DFT results

Q: What does DFT (LDA) give for the (010) surface of PtNiGeSi in No. 11 (7.1 Å film) (remark: doubtful: it includes the strain energy of another functional's geometry)?
A: The surface energy is 1.79 J m⁻².

Q: What does SevenNet-l3i5 (machine-learned potential) give for the (110) surface of TiTaSi$_{4}$ in No. 22 (4.1 Å film)?
A: The surface energy is 1.58 J m⁻².

Task: estimate the DFT-PBE result for the (11$\bar{2}$0) surface of Pb$_{3}$C$_{2}$Ge in No. 156 (8.0 Å film).
Answer: surface energy 0.49 J m⁻²

Task: estimate the PBE+rVV10L result for the (001) surface of B20 chromium monosilicide (11.4 Å film) (remark: doubtful: it includes the strain energy of another functional's geometry).
Answer: surface energy 2.53 J m⁻²

Task: estimate the DFT-PBEsol result for the (0001) surface of α-B in R-3m (12.5 Å film).
Answer: surface energy 3.65 J m⁻²

Task: estimate the PBE+D3(BJ) result for the (110) surface of rocksalt magnesium sulphide in No. 225 (11.0 Å film) (remark: doubtful: it includes the strain energy of another functional's geometry).
Answer: surface energy 1.36 J m⁻²

Q: What does vdW-DF give for the (001) surface of Ni3Sn2Bi2 in C2/m (15.7 Å film) (remark: doubtful: it includes the strain energy of another functional's geometry)?
A: The surface energy is 0.68 J m⁻².

Task: estimate the revPBE result for the (100) surface of LaSn$_{2}$ in No. 65 (6.8 Å film) (remark: doubtful: it includes the strain energy of another functional's geometry).
Answer: surface energy 0.74 J m⁻²